Calculated properties

At the r²SCAN+rVV10 level, monoclinic HgCN2 (P2_1/c) (+2.4% uniaxial strain along [001], other dimensions held) (remark: without LO-TO splitting) shows a maximum zone-center phonon frequency (no LO-TO splitting) of 2101 1/cm.

At the r²SCAN+D3(BJ) level, monoclinic Ca2CdIBr5 (Cm) (+2.4% uniaxial strain along [010]) (remark: without LO-TO splitting) shows a maximum zone-center phonon frequency (no LO-TO splitting) of 233 1/cm.

At the r²SCAN level, tetragonal Fe6GaGe (P4/mmm) (remark: without LO-TO splitting) shows a maximum zone-center phonon frequency (no LO-TO splitting) of 305 1/cm.

According to r²SCAN, BeCdGe2Bi4 (I-4) (remark: without LO-TO splitting) has a maximum zone-center phonon frequency (no LO-TO splitting) of 400 1/cm.

At the r²SCAN level, tetragonal AgScGeO4 (I-4) (on the lattice of AgAlGeO4) (remark: without LO-TO splitting) shows a maximum zone-center phonon frequency (no LO-TO splitting) of 843 1/cm.

According to HSE06, trigonal TaTiSi2C4 (P3m1) (remark: without LO-TO splitting) has a maximum zone-center phonon frequency (no LO-TO splitting) of 851 1/cm.

At the PBEsol level, β-Y2Si2O7 (C2/m) (-2% biaxial strain in the (001) plane) (remark: without LO-TO splitting) shows a maximum zone-center phonon frequency (no LO-TO splitting) of 1086 1/cm.

At the r²SCAN level, orthorhombic Ni2AgAl3 (Cmmm) (remark: without LO-TO splitting) shows a maximum zone-center phonon frequency (no LO-TO splitting) of 350 1/cm.

According to PBEsol, orthorhombic K4SiGeP4 (I222) (+1% uniaxial strain along [001]) (remark: without LO-TO splitting) has a maximum zone-center phonon frequency (no LO-TO splitting) of 444 1/cm.

According to r²SCAN, tetragonal Ca2HFCl2 (P-4m2) (remark: without LO-TO splitting) has a maximum zone-center phonon frequency (no LO-TO splitting) of 965 1/cm.

According to r²SCAN, orthorhombic MgGePAs (I2_12_12_1) (on the lattice of MgSnPAs) (remark: without LO-TO splitting) has a maximum zone-center phonon frequency (no LO-TO splitting) of 306 1/cm.

At the MACE-MPA-0 (machine-learned potential) level, Ba2LaTaO6 (R-3) (+2.4% uniaxial strain along [1-100]) (remark: without LO-TO splitting) shows a maximum zone-center phonon frequency (no LO-TO splitting) of 731 1/cm.

At the r²SCAN level, InAl2GaAsSb3 (Pm) (remark: without LO-TO splitting) shows a maximum zone-center phonon frequency (no LO-TO splitting) of 326 1/cm.

At the SevenNet-0 (machine-learned potential) level, monoclinic FeNi2Te4 (C2/m) (remark: without LO-TO splitting) shows a maximum zone-center phonon frequency (no LO-TO splitting) of 176 1/cm.

According to r²SCAN, L10 CoPt (P4/mmm) (-1.2% uniaxial strain along [110]) (remark: without LO-TO splitting) has a maximum zone-center phonon frequency (no LO-TO splitting) of 209 1/cm.

At the PBEsol level, rhombohedral RbYIn2Cl6 (R3) (remark: without LO-TO splitting) shows a maximum zone-center phonon frequency (no LO-TO splitting) of 255 1/cm.

At the BEEF-vdW level, orthorhombic Cu2In4SbPTe4 (C222) (remark: without LO-TO splitting) shows a maximum zone-center phonon frequency (no LO-TO splitting) of 272 1/cm.

According to MACE-MPA-0 (machine-learned potential), rhombohedral MgCd2ZnO4 (R3m) (+5.4% shear strain between [0001] and [11-20]) (remark: without LO-TO splitting) has a maximum zone-center phonon frequency (no LO-TO splitting) of 555 1/cm.

At the rVV10 level, triclinic Si3GeTe4I4 (P1) (-2.25% biaxial strain in the (010) plane) (remark: without LO-TO splitting) shows a maximum zone-center phonon frequency (no LO-TO splitting) of 456 1/cm.

According to r²SCAN, rhombohedral CdZn3GeO6 (R3m) (remark: without LO-TO splitting) has a maximum zone-center phonon frequency (no LO-TO splitting) of 611 1/cm.

At the HSE06 level, rhombohedral Pb3SnSTe3 (R3m) (+2% uniaxial strain along [0001]) (remark: without LO-TO splitting) shows a maximum zone-center phonon frequency (no LO-TO splitting) of 186 1/cm.

At the PBEsol level, V2CuCS2 (P3m1) (remark: without LO-TO splitting) shows a maximum zone-center phonon frequency (no LO-TO splitting) of 655 1/cm.

According to PET-OMat-S (machine-learned potential), monoclinic Ta2VGeSi5 (C2) (remark: without LO-TO splitting) has a maximum zone-center phonon frequency (no LO-TO splitting) of 392 1/cm.

At the r²SCAN level, Zr3GeSn2 (P3m1) (remark: without LO-TO splitting) shows a maximum zone-center phonon frequency (no LO-TO splitting) of 227 1/cm.